First-principles data

Calculations on the (001) surface of InGaAl2O6 (C2/c) (10.4 Å film) with GGA-PBEsol yield an IP of 6.97 eV.